Calculated properties

formula  symmetry  functional  remark  result
LiScPtSn  F4̄3m  PBEsol  -  directional harmonic mean hole mass ⟨1/m_h*⟩⁻¹ 0.352 m₀; modulus of rigidity (Hill average) 64.17 GPa; Young's modulus (Voigt–Reuss–Hill average) 162.8 GPa; elastic stiffness constant C11 164.9 GPa; elastic stiffness constant C12 93.72 GPa
Sr3Sb2O8  R-3m  HISS+SOC  doubtful  directional harmonic mean hole mass ⟨1/m_h*⟩⁻¹ 1.534 m₀
Mg₂Nb₂O₇  C2/m  LDA  -  directional harmonic mean hole mass ⟨1/m_h*⟩⁻¹ 1.468 m₀
Cs4BeAs2  R-3m  PBEsol  -  directional harmonic mean hole mass ⟨1/m_h*⟩⁻¹ 1.059 m₀; modulus of rigidity (Hill average) 6.43 GPa; Young's modulus (Voigt–Reuss–Hill average) 16.76 GPa; elastic stiffness constant C11 24.10 GPa; elastic stiffness constant C12 11.29 GPa
Tl₂PdHgBr₆  C2/m  PBEsol  doubtful: two programs disagree under PBEsol  directional harmonic mean hole mass ⟨1/m_h*⟩⁻¹ 0.977 m₀
Pb₆S₅Te  C2/m  AM05  doubtful  directional harmonic mean hole mass ⟨1/m_h*⟩⁻¹ 0.122 m₀
KSr₂AsO  P4/mmm  rMS-RPBEl  -  directional harmonic mean hole mass ⟨1/m_h*⟩⁻¹ 0.357 m₀
potassium hexabromohafnate  C2/m  PBEsol  doubtful  directional harmonic mean hole mass ⟨1/m_h*⟩⁻¹ 1.387 m₀
MgIn2S2Te2  C2  r2SCAN  doubtful  directional harmonic mean hole mass ⟨1/m_h*⟩⁻¹ 0.429 m₀
Fr₂LiScBr₂Cl₄  I4/mmm  PBEsol  -  directional harmonic mean hole mass ⟨1/m_h*⟩⁻¹ 1.193 m₀; modulus of rigidity (Hill average) 11.00 GPa; Young's modulus (Voigt–Reuss–Hill average) 28.32 GPa; elastic stiffness constant C11 43.71 GPa; elastic stiffness constant C12 6.06 GPa
Cs₂CaS₂  Ibam  LMBJ  -  directional harmonic mean hole mass ⟨1/m_h*⟩⁻¹ 1.633 m₀
SrYAgSSe₂  Cmcm  PBEsol  -  directional harmonic mean hole mass ⟨1/m_h*⟩⁻¹ 0.371 m₀; modulus of rigidity (Hill average) 30.22 GPa; Young's modulus (Voigt–Reuss–Hill average) 76.76 GPa; ν_H 0.270; polycrystalline P-wave velocity 4.146 km/s